First-principles data

## K3ErV2O8 [P-3m1]
r²SCAN results
percentage change in lattice constant a for a volume change of 1%: 0.27
percent change in lattice parameter c per 1% change in volume: 0.47

## In2(CN2)3 [R-3c, No. 167]
r²SCAN results
percentage change in lattice constant a for a volume change of 1%: 0.49
percent change in lattice parameter c per 1% change in volume: 0.02